Relaxed structures from a DFT study of the reaction N-H* + LaCp3 → N-La(C5H5)2* + CpH (first ligand exchange) on β-Si3N4(0001) with 6.0 NH2 and 6.0 NH per nm²

They can include metastable forms, forms that only their symmetry keeps from distorting, and reference structures, such as a clean host or a free molecule. Many lattices were held, and may come from another functional. Learned potentials proposed many of the starting structures, and made any amorphous part.

A slab (15 C, 60 H, 1 La, 69 N and 45 Si atoms), relaxed in r2SCAN+rVV10 with the first 60 atoms held:
190
Lattice="13.1581 0 0 -6.5791 11.3953 0 0 0 27.5" pbc="T T F"
H 10.907 0.976 6
H 6.859 1.361 6
H 1.971 1.461 6
H 4.328 4.775 6
H 0.28 5.159 6
H 8.55 5.26 6
H -2.251 8.573 6
H 6.859 8.958 6
H 1.971 9.058 6
H 4.546 1.866 6.36
H -0.657 2.727 6.36
H 9.268 3.005 6.359
H -2.033 5.664 6.36
H 5.922 6.525 6.36
H 2.69 6.803 6.359
H 4.546 9.463 6.36
H -0.657 10.323 6.36
H -3.89 10.602 6.359
N 8.772 0 7.197
Si 10.487 0.212 7.197
Si 7.731 1.378 7.197
Si 1.52 2.207 7.197
N -0.203 2.392 7.197
N 4.609 2.426 7.197
N 8.752 2.779 7.197
N 2.193 3.798 7.197
Si 3.908 4.011 7.197
Si 1.152 5.177 7.197
Si 8.099 6.006 7.197
N -1.97 6.225 7.197
N 6.376 6.19 7.197
N 2.173 6.577 7.197
N -4.386 7.597 7.197
Si -2.672 7.809 7.197
Si 7.731 8.975 7.197
Si 1.52 9.804 7.197
N -0.203 9.989 7.197
N 4.609 10.023 7.197
N -4.406 10.375 7.197
N 4.386 0 8.649
N 10.985 1.02 8.649
N 1.97 1.372 8.649
N 6.782 1.406 8.649
Si 5.059 1.591 8.649
Si -1.152 2.42 8.649
Si 9.251 3.586 8.649
N -2.193 3.798 8.649
N 4.406 4.818 8.649
N 0.203 5.205 8.649
N 8.549 5.171 8.649
Si -1.52 5.39 8.649
Si 5.427 6.218 8.649
Si 2.672 7.384 8.649
N 4.386 7.597 8.649
N -2.173 8.617 8.649
N 1.97 8.969 8.649
N 6.782 9.003 8.649
Si 5.059 9.188 8.649
Si -1.152 10.017 8.649
Si -3.908 11.183 8.649
N 8.768 0.002 10.134
Si 10.491 0.21 10.122
Si 7.74 1.395 10.097
Si 1.5 2.204 10.106
N -0.226 2.379 10.104
N 4.612 2.412 10.089
N 8.766 2.792 10.092
N 2.188 3.795 10.13
Si 3.908 3.996 10.097
Si 1.158 5.187 10.102
Si 8.088 6.007 10.099
N -1.962 6.21 10.095
N 6.362 6.187 10.091
N 2.179 6.589 10.092
N -4.382 7.597 10.128
Si -2.661 7.796 10.103
Si 7.742 8.987 10.095
Si 1.507 9.808 10.096
N -0.218 9.986 10.098
N 4.612 10.013 10.095
N -4.394 10.389 10.094
N 6.794 1.441 11.544
Si 5.073 1.591 11.55
Si 9.265 3.602 11.548
N 4.403 4.802 11.548
N 8.534 5.169 11.549
Si 5.414 6.202 11.547
N 1.957 8.973 11.549
N 6.797 9.008 11.544
Si 5.075 9.18 11.544
N 10.963 1 11.593
N 1.952 1.376 11.56
Si -1.169 2.386 11.573
N -2.18 3.796 11.646
N 0.217 5.222 11.555
Si -1.5 5.382 11.555
Si 2.668 7.394 11.552
N 4.387 7.591 11.642
N -2.159 8.591 11.561
Si -1.157 9.996 11.564
Si -3.904 11.203 11.553
N -2.181 11.392 11.65
N 4.526 2.456 12.915
N 8.787 2.729 12.93
N -2.013 6.243 12.941
N 6.421 6.219 12.926
N 2.178 6.521 12.935
N 4.545 10.044 12.913
N -4.394 10.32 12.927
Si 7.726 1.395 13.001
Si 1.527 2.201 13.031
N -0.17 2.382 12.96
Si 3.875 4.028 13.007
Si 1.134 5.166 13.022
Si 8.115 6.001 13.007
Si -2.678 7.815 13.023
Si 7.747 8.954 12.989
Si 1.546 9.822 12.996
N -0.154 9.995 12.965
Si 10.487 0.233 13.118
N 8.742 0.013 13.186
N 2.175 3.799 13.183
N 8.776 7.585 13.161
H 4.111 1.822 13.6
H 9.532 2.658 13.623
H -2.43 5.609 13.623
H 2.938 6.437 13.613
H 6.073 6.889 13.61
H -3.64 10.268 13.614
H -0.474 10.728 13.601
H -0.529 3.003 13.683
H 4.676 9.507 13.76
N 2.119 1.377 14.43
N 6.679 1.44 14.35
H 6 2.189 14.379
N 4.337 4.933 14.409
N 0.141 5.113 14.434
N 8.649 5.169 14.422
H 2.919 8.506 14.362
N -2.258 8.722 14.427
N 6.754 8.922 14.398
H 8.347 4.208 14.522
H 5.325 5.121 14.522
N 2.056 9.026 14.498
H 1.82 0.421 14.568
H -0.524 5.863 14.567
H -1.292 8.974 14.573
H 6.302 9.795 14.634
N 10.748 0.815 14.683
H 1.385 8.317 14.786
H 11.709 1.056 14.916
H 7.215 8.565 15.226
H 7.017 1.199 15.269
H 2.053 1.906 15.291
H 3.93 4.597 15.274
H 0.654 4.918 15.285
H 8.519 5.686 15.284
H -2.715 8.463 15.291
H 11.011 3.248 15.41
H -0.818 10.919 15.71
H 4.877 8.307 15.839
H -2.579 4.714 16.25
La 2.745 10.944 16.323
C 10.804 3.651 16.411
H 6.209 10.617 16.391
C -0.216 10.813 16.601
H 8.664 2.885 16.666
C 4.718 8.962 16.686
H 0.011 8.604 16.8
C 5.426 10.152 16.974
C 9.673 2.924 17.063
H -0.226 3.844 17.21
C 0.202 9.599 17.187
H 6.547 1.526 17.323
C 6.787 0.475 17.44
C -1.22 3.444 17.357
C 3.794 8.743 17.736
H 3.107 7.909 17.81
C 10.108 2.381 18.223
C 4.934 10.664 18.191
C 11.518 2.71 18.406
C 0.854 9.897 18.395
C 0.881 11.297 18.548
H 11.875 0.156 18.69
C 3.938 9.789 18.668
H 9.512 1.815 18.93
H 1.267 9.175 19.083
H -1.042 2.412 19.259
H 7.848 0.436 19.406
H 3.39 9.904 19.592

A slab (15 C, 60 H, 1 La, 69 N and 45 Si atoms), relaxed in r2SCAN+rVV10 with the first 60 atoms held:
190
Lattice="13.1581 0 0 -6.5791 11.3953 0 0 0 27.5" pbc="T T F"
H 10.907 0.976 6
H 6.859 1.361 6
H 1.971 1.461 6
H 4.328 4.775 6
H 0.28 5.159 6
H 8.55 5.26 6
H -2.251 8.573 6
H 6.859 8.958 6
H 1.971 9.058 6
H 4.546 1.866 6.36
H -0.657 2.727 6.36
H 9.268 3.005 6.359
H -2.033 5.664 6.36
H 5.922 6.525 6.36
H 2.69 6.803 6.359
H 4.546 9.463 6.36
H -0.657 10.323 6.36
H -3.89 10.602 6.359
N 8.772 0 7.197
Si 10.487 0.212 7.197
Si 7.731 1.378 7.197
Si 1.52 2.207 7.197
N -0.203 2.392 7.197
N 4.609 2.426 7.197
N 8.752 2.779 7.197
N 2.193 3.798 7.197
Si 3.908 4.011 7.197
Si 1.152 5.177 7.197
Si 8.099 6.006 7.197
N -1.97 6.225 7.197
N 6.376 6.19 7.197
N 2.173 6.577 7.197
N -4.386 7.597 7.197
Si -2.672 7.809 7.197
Si 7.731 8.975 7.197
Si 1.52 9.804 7.197
N -0.203 9.989 7.197
N 4.609 10.023 7.197
N -4.406 10.375 7.197
N 4.386 0 8.649
N 10.985 1.02 8.649
N 1.97 1.372 8.649
N 6.782 1.406 8.649
Si 5.059 1.591 8.649
Si -1.152 2.42 8.649
Si 9.251 3.586 8.649
N -2.193 3.798 8.649
N 4.406 4.818 8.649
N 0.203 5.205 8.649
N 8.549 5.171 8.649
Si -1.52 5.39 8.649
Si 5.427 6.218 8.649
Si 2.672 7.384 8.649
N 4.386 7.597 8.649
N -2.173 8.617 8.649
N 1.97 8.969 8.649
N 6.782 9.003 8.649
Si 5.059 9.188 8.649
Si -1.152 10.017 8.649
Si -3.908 11.183 8.649
N 8.768 0.002 10.126
Si 10.487 0.206 10.107
Si 7.738 1.394 10.099
Si 1.501 2.205 10.105
N -0.225 2.38 10.104
N 4.614 2.412 10.091
N 8.765 2.792 10.097
N 2.188 3.796 10.128
Si 3.907 3.995 10.098
Si 1.157 5.187 10.103
Si 8.088 6.009 10.1
N -1.96 6.211 10.095
N 6.362 6.186 10.091
N 2.176 6.591 10.091
N -4.381 7.598 10.124
Si -2.66 7.796 10.103
Si 7.745 8.987 10.095
Si 1.505 9.807 10.096
N -0.219 9.988 10.099
N 4.612 10.012 10.095
N -4.395 10.391 10.094
Si 5.41 6.194 11.546
N 6.8 9.003 11.544
Si 5.081 9.164 11.534
N 10.965 1 11.575
N 1.951 1.379 11.56
N 6.795 1.436 11.55
Si 5.073 1.594 11.555
Si -1.168 2.394 11.571
Si 9.26 3.611 11.55
N -2.183 3.799 11.644
N 4.4 4.797 11.551
N 0.217 5.219 11.556
N 8.535 5.179 11.552
Si -1.498 5.384 11.556
Si 2.663 7.394 11.553
N 4.384 7.584 11.636
N -2.16 8.596 11.559
N 1.959 8.978 11.55
Si -1.159 10.001 11.565
Si -3.906 11.206 11.554
N 4.395 0 11.651
N 4.538 2.455 12.928
N 8.774 2.74 12.931
N -2.014 6.249 12.936
N 6.415 6.21 12.924
N 2.172 6.522 12.934
N 4.56 10.026 12.905
N -4.4 10.325 12.929
Si 10.472 0.189 13.04
Si 7.725 1.401 13.01
Si 1.523 2.2 13.034
N -0.178 2.368 12.962
Si 3.875 4.027 13.015
Si 1.129 5.165 13.031
Si 8.108 6.006 13.015
Si -2.68 7.819 13.022
Si 7.744 8.957 12.995
Si 1.543 9.828 12.999
N -0.152 10.007 12.963
N 8.756 0.024 13.157
N 2.172 3.797 13.18
N 8.774 7.589 13.157
H 4.112 1.821 13.607
H -2.406 5.612 13.628
H 2.926 6.447 13.619
H 6.05 6.849 13.628
H -3.645 10.27 13.615
H -0.474 10.73 13.61
H 9.372 2.908 13.735
H -0.555 2.952 13.709
H 4.708 9.506 13.76
N 2.115 1.379 14.431
N 6.704 1.397 14.386
H 6.007 2.132 14.417
N 4.321 4.938 14.417
N 0.141 5.114 14.434
N 8.624 5.2 14.439
H 2.942 8.556 14.355
N -2.264 8.728 14.423
N 6.762 8.927 14.414
N 2.047 9.02 14.487
H 1.835 0.418 14.572
N 10.935 0.65 14.642
H 5.308 5.107 14.567
H -0.537 5.842 14.6
H -1.298 8.978 14.575
H 8.249 4.295 14.68
H 1.412 8.259 14.72
H 6.349 9.799 14.714
H 11.938 0.717 14.792
H 10.563 1.52 15.044
H 7.191 8.48 15.215
H 7.164 1.296 15.283
H 2.06 1.906 15.293
H 3.875 4.632 15.273
H 0.572 4.796 15.29
H 8.748 5.767 15.267
H -2.722 8.474 15.288
H 10.558 4.059 15.453
H 4.803 8.025 15.648
H -0.687 10.865 15.705
C 10.585 3.282 16.207
H -0.386 3.001 16.528
H 8.427 2.922 16.644
C 4.597 8.486 16.606
C -0.196 10.641 16.64
H -0.09 8.408 16.661
H 6.109 10.141 16.742
La 2.687 10.578 16.661
C -1.406 2.737 16.787
C 9.468 2.655 16.795
C 0.113 9.356 17.146
C 5.296 9.575 17.177
H 2.916 7.248 17.392
H 6.654 1.272 17.538
C 3.613 8.066 17.53
C 6.78 0.198 17.602
C 9.954 1.709 17.744
C 11.372 1.78 17.73
H 12.043 1.222 18.37
C 0.675 9.515 18.426
H 9.359 1.268 18.542
C 4.748 9.819 18.456
C 3.721 8.882 18.678
C 0.752 10.895 18.705
H 0.979 8.713 19.081
H 5.075 10.576 19.155
H 3.138 8.798 19.583
H 1.116 11.339 19.623

A slab (15 C, 60 H, 1 La, 69 N and 45 Si atoms), relaxed in r2SCAN+rVV10 with the first 60 atoms held:
190
Lattice="13.1581 0 0 -6.5791 11.3953 0 0 0 27.5" pbc="T T F"
H 10.907 0.976 6
H 6.859 1.361 6
H 1.971 1.461 6
H 4.328 4.775 6
H 0.28 5.159 6
H 8.55 5.26 6
H -2.251 8.573 6
H 6.859 8.958 6
H 1.971 9.058 6
H 4.546 1.866 6.36
H -0.657 2.727 6.36
H 9.268 3.005 6.359
H -2.033 5.664 6.36
H 5.922 6.525 6.36
H 2.69 6.803 6.359
H 4.546 9.463 6.36
H -0.657 10.323 6.36
H -3.89 10.602 6.359
N 8.772 0 7.197
Si 10.487 0.212 7.197
Si 7.731 1.378 7.197
Si 1.52 2.207 7.197
N -0.203 2.392 7.197
N 4.609 2.426 7.197
N 8.752 2.779 7.197
N 2.193 3.798 7.197
Si 3.908 4.011 7.197
Si 1.152 5.177 7.197
Si 8.099 6.006 7.197
N -1.97 6.225 7.197
N 6.376 6.19 7.197
N 2.173 6.577 7.197
N -4.386 7.597 7.197
Si -2.672 7.809 7.197
Si 7.731 8.975 7.197
Si 1.52 9.804 7.197
N -0.203 9.989 7.197
N 4.609 10.023 7.197
N -4.406 10.375 7.197
N 4.386 0 8.649
N 10.985 1.02 8.649
N 1.97 1.372 8.649
N 6.782 1.406 8.649
Si 5.059 1.591 8.649
Si -1.152 2.42 8.649
Si 9.251 3.586 8.649
N -2.193 3.798 8.649
N 4.406 4.818 8.649
N 0.203 5.205 8.649
N 8.549 5.171 8.649
Si -1.52 5.39 8.649
Si 5.427 6.218 8.649
Si 2.672 7.384 8.649
N 4.386 7.597 8.649
N -2.173 8.617 8.649
N 1.97 8.969 8.649
N 6.782 9.003 8.649
Si 5.059 9.188 8.649
Si -1.152 10.017 8.649
Si -3.908 11.183 8.649
N 8.768 0.001 10.126
Si 10.487 0.206 10.107
Si 7.738 1.394 10.099
Si 1.501 2.205 10.106
N -0.225 2.379 10.104
N 4.613 2.412 10.091
N 8.765 2.792 10.097
N 2.187 3.796 10.126
Si 3.907 3.995 10.098
Si 1.157 5.187 10.104
Si 8.088 6.009 10.1
N -1.96 6.211 10.095
N 6.362 6.186 10.092
N 2.176 6.591 10.092
N -4.381 7.598 10.123
Si -2.66 7.796 10.103
Si 7.745 8.987 10.095
Si 1.505 9.807 10.096
N -0.219 9.988 10.099
N 4.612 10.011 10.095
N -4.395 10.391 10.095
N 6.795 1.436 11.55
Si 9.261 3.612 11.55
Si 5.41 6.193 11.546
N 6.8 9.003 11.544
Si 5.081 9.163 11.534
N 10.964 1 11.576
N 1.95 1.379 11.561
Si 5.073 1.594 11.554
Si -1.168 2.394 11.571
N -2.183 3.799 11.644
N 4.399 4.796 11.551
N 0.217 5.219 11.557
N 8.536 5.179 11.552
Si -1.498 5.385 11.556
Si 2.663 7.394 11.553
N 4.384 7.584 11.637
N -2.16 8.596 11.56
N 1.958 8.978 11.552
Si -1.159 10.001 11.565
Si -3.907 11.206 11.554
N 4.395 0 11.652
N 4.538 2.455 12.928
N 8.774 2.74 12.931
N 6.416 6.207 12.924
N -2.013 6.25 12.936
N 2.171 6.522 12.935
N 4.559 10.026 12.906
N -4.401 10.325 12.928
Si 10.471 0.188 13.04
Si 7.724 1.401 13.009
Si 1.522 2.2 13.035
N -0.179 2.367 12.963
Si 3.874 4.026 13.015
Si 1.129 5.165 13.032
Si 8.109 6.005 13.015
Si -2.68 7.819 13.023
Si 7.744 8.957 12.996
Si 1.541 9.828 13.001
N -0.154 10.008 12.964
N 8.754 0.024 13.156
N 2.171 3.797 13.181
N 8.774 7.588 13.158
H 4.115 1.821 13.608
H -2.402 5.613 13.63
H 2.925 6.449 13.62
H 6.047 6.839 13.632
H -3.648 10.273 13.617
H -0.476 10.733 13.608
H -0.557 2.95 13.71
H 9.373 2.908 13.734
H 4.699 9.502 13.76
N 2.111 1.378 14.433
N 6.704 1.399 14.386
H 6.01 2.135 14.421
N 4.321 4.934 14.419
N 0.141 5.115 14.435
N 8.626 5.2 14.44
H 2.927 8.546 14.369
N -2.264 8.727 14.424
N 6.762 8.927 14.415
N 2.039 9.024 14.493
H 1.829 0.418 14.574
N 10.928 0.648 14.644
H 5.307 5.093 14.578
H -0.535 5.844 14.607
H -1.299 8.979 14.577
H 8.251 4.294 14.68
H 1.392 8.275 14.733
H 6.346 9.798 14.712
H 11.93 0.714 14.8
H 10.556 1.52 15.042
H 7.19 8.481 15.217
H 7.161 1.288 15.282
H 2.059 1.904 15.296
H 3.864 4.635 15.272
H 0.562 4.777 15.288
H 8.748 5.767 15.268
H -2.723 8.474 15.289
H 10.555 4.061 15.466
H 4.801 8.036 15.645
H -0.684 10.864 15.709
C 10.598 3.28 16.215
H -0.366 2.991 16.481
C 4.597 8.494 16.604
C -0.193 10.657 16.648
H 8.451 2.925 16.703
H -0.083 8.426 16.705
H 6.109 10.149 16.742
La 2.692 10.589 16.664
C -1.38 2.73 16.765
C 9.494 2.652 16.827
C 0.118 9.382 17.174
C 5.298 9.582 17.178
H 2.916 7.256 17.389
H 6.651 1.304 17.511
C 3.613 8.073 17.529
C 6.782 0.232 17.593
C 11.419 1.768 17.712
C 10.002 1.701 17.76
H 12.105 1.203 18.33
C 0.679 9.564 18.452
C 4.751 9.823 18.457
H 9.425 1.253 18.567
C 3.724 8.886 18.678
C 0.754 10.948 18.708
H 0.985 8.774 19.122
H 5.078 10.577 19.159
H 7.694 0.012 19.619
H 3.142 8.799 19.584

A slab (15 C, 60 H, 1 La, 69 N and 45 Si atoms), relaxed in r2SCAN+rVV10 with the first 60 atoms held:
190
Lattice="13.1581 0 0 -6.5791 11.3953 0 0 0 27.5" pbc="T T F"
H 10.907 0.976 6
H 6.859 1.361 6
H 1.971 1.461 6
H 4.328 4.775 6
H 0.28 5.159 6
H 8.55 5.26 6
H -2.251 8.573 6
H 6.859 8.958 6
H 1.971 9.058 6
H 4.546 1.866 6.36
H -0.657 2.727 6.36
H 9.268 3.005 6.359
H -2.033 5.664 6.36
H 5.922 6.525 6.36
H 2.69 6.803 6.359
H 4.546 9.463 6.36
H -0.657 10.323 6.36
H -3.89 10.602 6.359
N 8.772 0 7.197
Si 10.487 0.212 7.197
Si 7.731 1.378 7.197
Si 1.52 2.207 7.197
N -0.203 2.392 7.197
N 4.609 2.426 7.197
N 8.752 2.779 7.197
N 2.193 3.798 7.197
Si 3.908 4.011 7.197
Si 1.152 5.177 7.197
Si 8.099 6.006 7.197
N -1.97 6.225 7.197
N 6.376 6.19 7.197
N 2.173 6.577 7.197
N -4.386 7.597 7.197
Si -2.672 7.809 7.197
Si 7.731 8.975 7.197
Si 1.52 9.804 7.197
N -0.203 9.989 7.197
N 4.609 10.023 7.197
N -4.406 10.375 7.197
N 4.386 0 8.649
N 10.985 1.02 8.649
N 1.97 1.372 8.649
N 6.782 1.406 8.649
Si 5.059 1.591 8.649
Si -1.152 2.42 8.649
Si 9.251 3.586 8.649
N -2.193 3.798 8.649
N 4.406 4.818 8.649
N 0.203 5.205 8.649
N 8.549 5.171 8.649
Si -1.52 5.39 8.649
Si 5.427 6.218 8.649
Si 2.672 7.384 8.649
N 4.386 7.597 8.649
N -2.173 8.617 8.649
N 1.97 8.969 8.649
N 6.782 9.003 8.649
Si 5.059 9.188 8.649
Si -1.152 10.017 8.649
Si -3.908 11.183 8.649
N 8.771 0 10.125
Si 10.49 0.206 10.099
Si 7.739 1.391 10.1
Si 1.506 2.209 10.101
N -0.218 2.394 10.092
N 4.616 2.41 10.094
N 8.76 2.793 10.096
N 2.191 3.8 10.129
Si 3.912 3.995 10.1
Si 1.157 5.191 10.103
Si 8.087 6.007 10.101
N -1.962 6.211 10.095
N 6.361 6.189 10.093
N 2.177 6.595 10.098
N -4.384 7.597 10.127
Si -2.664 7.797 10.099
Si 7.738 8.985 10.101
Si 1.509 9.805 10.103
N -0.217 9.984 10.097
N 4.609 10.009 10.098
N -4.4 10.389 10.094
N 10.976 1.019 11.545
Si 5.413 6.199 11.549
Si 5.072 9.175 11.55
N 1.959 1.377 11.551
N 6.798 1.419 11.552
Si 5.079 1.582 11.554
Si -1.164 2.414 11.552
Si 9.245 3.602 11.559
N 4.41 4.796 11.551
N 0.215 5.227 11.559
N 8.527 5.174 11.555
Si -1.506 5.392 11.561
Si 2.664 7.401 11.562
N 4.384 7.588 11.645
N -2.168 8.599 11.551
N 1.96 8.981 11.566
N 6.793 9.002 11.555
Si -1.157 9.999 11.561
Si -3.908 11.199 11.553
N -2.187 11.389 11.65
N -2.194 3.804 11.651
N -0.148 2.427 12.925
N 4.565 2.446 12.931
N 8.744 2.736 12.946
N 6.418 6.21 12.932
N -2.021 6.259 12.946
N 4.569 10.055 12.923
N -4.415 10.331 12.934
Si 10.492 0.234 13.014
Si 7.722 1.368 13.02
Si 1.545 2.212 13.014
Si 3.905 4.017 13.015
Si 1.144 5.157 13.021
Si 8.111 6 13.02
N 2.174 6.528 12.953
Si -2.698 7.83 13.011
Si 7.731 8.963 13.011
Si 1.545 9.833 13.026
N -0.15 10.008 12.954
N 8.788 0.016 13.161
N 2.2 3.802 13.175
N 8.758 7.59 13.162
H 4.148 1.816 13.618
H 9.499 2.696 13.633
H -0.479 3.115 13.604
H -2.463 5.624 13.614
H 2.95 6.438 13.613
H -3.649 10.256 13.609
H -0.482 10.718 13.613
H 6.025 6.811 13.652
H 4.892 9.607 13.774
N 10.986 1.104 14.407
N 6.704 1.258 14.406
N 2.109 1.385 14.42
N 4.356 4.915 14.413
N 0.135 5.06 14.414
N 8.672 5.188 14.431
N -2.298 8.787 14.381
H 1.849 0.417 14.548
H 11.96 1.364 14.477
H -0.59 5.752 14.539
H 1.634 8.045 14.466
H 2.992 8.897 14.52
H -1.324 9.04 14.482
N 1.977 9.007 14.527
N 6.754 8.979 14.454
H 6.034 1.994 14.574
H 8.37 4.24 14.604
H 5.339 5.082 14.577
H 6.529 9.898 14.82
H 7.121 8.414 15.211
H 10.604 0.797 15.288
H 7.139 0.935 15.259
H 2.059 1.907 15.284
H 3.893 4.655 15.273
H 0.592 4.832 15.286
H 8.694 5.735 15.281
H -2.67 8.462 15.264
H 4.499 7.644 15.353
H -0.432 7.496 15.763
H 8.903 1.197 16.106
C 4.243 7.62 16.405
H 2.692 6.022 16.502
H -1.209 9.967 16.548
C -0.373 7.896 16.766
C 3.319 6.74 17.015
C 8.991 0.735 17.081
H 11.179 0.287 17.246
C -0.778 9.196 17.175
H 5.57 9.186 17.274
La 2.046 9.257 17.345
C 4.822 8.416 17.415
C 10.188 0.274 17.681
H 6.905 0.842 17.855
H 0.502 6.206 17.911
C 0.122 7.218 17.893
C 7.942 0.574 18.011
C 3.342 6.983 18.406
C -0.532 9.305 18.557
C 4.264 8.023 18.653
C 0.046 8.095 19.001
C 3.296 11.234 18.985
C 8.49 0.017 19.188
H 2.76 6.464 19.155
H -0.743 10.168 19.171
H 4.522 8.422 19.624
H 4 10.848 19.71
H 0.334 7.862 20.018
H 1.369 11.181 20.095

A slab (15 C, 60 H, 1 La, 69 N and 45 Si atoms), relaxed in r2SCAN+rVV10 with the first 60 atoms held:
190
Lattice="13.1581 0 0 -6.5791 11.3953 0 0 0 27.5" pbc="T T F"
H 10.907 0.976 6
H 6.859 1.361 6
H 1.971 1.461 6
H 4.328 4.775 6
H 0.28 5.159 6
H 8.55 5.26 6
H -2.251 8.573 6
H 6.859 8.958 6
H 1.971 9.058 6
H 4.546 1.866 6.36
H -0.657 2.727 6.36
H 9.269 3.005 6.359
H -2.033 5.664 6.36
H 5.922 6.525 6.36
H 2.689 6.803 6.359
H 4.546 9.463 6.36
H -0.657 10.323 6.36
H -3.89 10.602 6.359
N 8.772 0 7.197
Si 10.487 0.212 7.197
Si 7.731 1.379 7.197
Si 1.52 2.207 7.197
N -0.203 2.392 7.197
N 4.609 2.426 7.197
N 8.752 2.779 7.197
N 2.193 3.798 7.197
Si 3.908 4.011 7.197
Si 1.152 5.177 7.197
Si 8.099 6.006 7.197
N -1.97 6.225 7.197
N 6.376 6.191 7.197
N 2.173 6.577 7.197
N -4.386 7.597 7.197
Si -2.672 7.809 7.197
Si 7.731 8.975 7.197
Si 1.52 9.804 7.197
N -0.203 9.989 7.197
N 4.609 10.023 7.197
N -4.406 10.375 7.197
N 4.386 0 8.649
N 10.985 1.02 8.649
N 1.97 1.372 8.649
N 6.783 1.406 8.649
Si 5.059 1.591 8.649
Si -1.152 2.42 8.649
Si 9.251 3.586 8.649
N -2.193 3.799 8.649
N 4.406 4.818 8.649
N 0.203 5.205 8.649
N 8.549 5.171 8.649
Si -1.52 5.389 8.649
Si 5.427 6.218 8.649
Si 2.672 7.384 8.649
N 4.386 7.597 8.649
N -2.173 8.617 8.649
N 1.97 8.969 8.649
N 6.782 9.003 8.649
Si 5.059 9.188 8.649
Si -1.152 10.017 8.649
Si -3.908 11.183 8.649
N 8.772 0 10.124
Si 10.49 0.205 10.098
Si 7.74 1.391 10.1
Si 1.506 2.209 10.1
N -0.218 2.394 10.091
N 4.616 2.41 10.093
N 8.761 2.793 10.095
N 2.191 3.801 10.129
Si 3.912 3.995 10.099
Si 1.157 5.191 10.103
Si 8.087 6.006 10.101
N -1.961 6.212 10.095
N 6.362 6.19 10.093
N 2.177 6.595 10.098
N -4.384 7.596 10.127
Si -2.663 7.797 10.099
Si 7.739 8.984 10.101
Si 1.509 9.804 10.104
N -0.216 9.984 10.097
N 4.61 10.008 10.098
N -4.4 10.388 10.094
N 10.978 1.017 11.544
Si 5.413 6.198 11.549
Si 5.073 9.174 11.549
N 1.959 1.378 11.551
N 6.799 1.418 11.552
Si 5.079 1.581 11.553
Si -1.163 2.413 11.551
Si 9.245 3.602 11.559
N 4.411 4.795 11.55
N 0.215 5.228 11.559
N 8.528 5.174 11.555
Si -1.505 5.392 11.561
Si 2.664 7.401 11.561
N 4.385 7.587 11.645
N -2.167 8.599 11.551
N 1.959 8.98 11.567
N 6.793 9.002 11.555
Si -1.156 9.999 11.56
Si -3.909 11.2 11.552
N -2.187 11.388 11.648
N -2.193 3.804 11.651
N -0.147 2.429 12.924
N 4.564 2.444 12.93
N 8.745 2.735 12.945
N 6.419 6.21 12.931
N -2.022 6.259 12.946
N 4.567 10.054 12.921
N -4.416 10.332 12.934
Si 10.493 0.234 13.013
Si 7.722 1.368 13.02
Si 1.546 2.212 13.013
Si 3.906 4.015 13.014
Si 1.145 5.158 13.022
Si 8.112 6 13.02
N 2.176 6.527 12.953
Si -2.698 7.831 13.011
Si 7.73 8.963 13.011
Si 1.544 9.833 13.027
N -0.151 10.009 12.954
N 8.788 0.015 13.163
N 2.201 3.803 13.176
N 8.758 7.59 13.163
H 4.148 1.814 13.617
H 9.499 2.696 13.632
H -0.478 3.118 13.603
H -2.465 5.625 13.613
H 2.954 6.436 13.611
H -3.65 10.258 13.61
H -0.482 10.719 13.612
H 6.026 6.808 13.652
H 4.882 9.603 13.773
N 10.991 1.105 14.401
N 6.705 1.259 14.406
N 2.112 1.384 14.417
N 4.361 4.911 14.411
N 0.134 5.064 14.415
N 8.676 5.187 14.43
N -2.299 8.789 14.381
H 1.845 0.419 14.549
H 11.963 1.373 14.466
H -0.59 5.757 14.535
H 1.623 8.043 14.465
H 2.986 8.886 14.518
H -1.326 9.042 14.486
N 1.972 9.004 14.528
N 6.753 8.976 14.454
H 6.034 1.995 14.573
H 8.373 4.239 14.602
H 5.344 5.076 14.575
H 6.52 9.893 14.82
H 7.126 8.415 15.211
H 10.609 0.813 15.287
H 7.14 0.94 15.261
H 2.072 1.909 15.281
H 3.898 4.657 15.272
H 0.59 4.838 15.288
H 8.695 5.734 15.281
H 4.49 7.628 15.343
H -2.676 8.467 15.264
H -0.48 7.495 15.796
H 8.92 1.166 16.108
H 2.638 6.012 16.432
C 4.221 7.583 16.392
H -1.204 9.991 16.555
C -0.403 7.909 16.792
C 3.275 6.704 16.97
C 9.029 0.701 17.08
H 11.214 0.209 17.18
C -0.781 9.22 17.189
H 5.562 9.105 17.311
La 2.046 9.235 17.342
C 4.803 8.342 17.427
C 10.235 0.217 17.644
H 6.97 0.848 17.912
C 0.092 7.237 17.923
C 8.006 0.559 18.039
H 0.452 6.218 17.951
C 3.289 6.911 18.366
C 4.225 7.928 18.649
C -0.52 9.343 18.567
C 0.043 8.129 19.02
C 3.373 11.178 18.955
H 2.691 6.384 19.098
H -0.708 10.218 19.172
C 1.997 11.382 19.198
H 4.48 8.298 19.633
H 4.089 10.775 19.657
H 0.336 7.905 20.038
H 1.477 11.158 20.12
